## Nb2ReAu2 (I4/mmm)
DFT-r2SCAN results
net magnetization: 0.00 μB per atom

## Na2S (P-62m)
DFT-r2SCAN results
net magnetization: 0.00 μB per atom